When an isolated pair of neutral I and Bi atoms (lowest electronic state found) is calculated with scalar-relativistic r2SCAN, the highest occupied molecular orbital energy at a separation of 2.6 Å is -5.19 eV.
We ran scalar-relativistic r2SCAN on an isolated pair of neutral Cr and Bi atoms (lowest electronic state found) and found that its highest occupied molecular orbital energy at a separation of 1.3 Å is -4.77 eV, its highest occupied molecular orbital energy at a separation of 1.4 Å is -4.36 eV, its highest occupied molecular orbital energy at a separation of 1.5 Å is -4.10 eV, its highest occupied molecular orbital energy at a separation of 1.6 Å is -3.91 eV, its highest occupied molecular orbital energy at a separation of 1.8 Å is -4.43 eV and its highest occupied molecular orbital energy at a separation of 2 Å is -4.83 eV.
When an isolated system of one neutral carbon atom and one neutral chromium atom (lowest-energy electronic state found) is calculated with scalar-relativistic r2SCAN, the highest occupied molecular orbital energy at a separation of 0.8 Å is -3.35 eV, the highest occupied molecular orbital energy at a separation of 0.9 Å is -2.99 eV, the highest occupied molecular orbital energy at a separation of 1 Å is -2.67 eV, the highest occupied molecular orbital energy at a separation of 1.1 Å is -2.74 eV, the highest occupied molecular orbital energy at a separation of 1.2 Å is -3.34 eV and the highest occupied molecular orbital energy at a separation of 1.3 Å is -3.40 eV.
We ran scalar-relativistic r2SCAN on an isolated system of one neutral aluminum atom and one neutral argon atom (lowest-energy electronic state found) and found that its highest occupied molecular orbital energy at a separation of 1.5 Å is -2.55 eV, its highest occupied molecular orbital energy at a separation of 1.6 Å is -2.62 eV, its highest occupied molecular orbital energy at a separation of 1.8 Å is -2.74 eV, its highest occupied molecular orbital energy at a separation of 2 Å is -2.84 eV, its highest occupied molecular orbital energy at a separation of 2.2 Å is -2.92 eV and its highest occupied molecular orbital energy at a separation of 2.4 Å is -3.00 eV.
We ran scalar-relativistic r2SCAN on the Pd–Pd pair (neutral atoms, isolated) (lowest-energy electronic state found) and found that its highest occupied molecular orbital energy at a separation of 0.35 Å is -5.15 eV, its highest occupied molecular orbital energy at a separation of 0.4 Å is -5.11 eV, its highest occupied molecular orbital energy at a separation of 0.45 Å is -4.68 eV, its highest occupied molecular orbital energy at a separation of 0.5 Å is -5.45 eV, its highest occupied molecular orbital energy at a separation of 0.6 Å is -5.50 eV and its highest occupied molecular orbital energy at a separation of 0.7 Å is -4.95 eV.